Calculations on Ca$_{2}$SbH (P4/nmm) with DFT (r2SCAN) yield a ΔH$_{f}$ of -1.04 eV per atom.

Calculations on SnSi$_{2}$O$_{6}$ (C222) with DFT (PBEsol) yield a ΔH$_{f}$ of -2.35 eV per atom.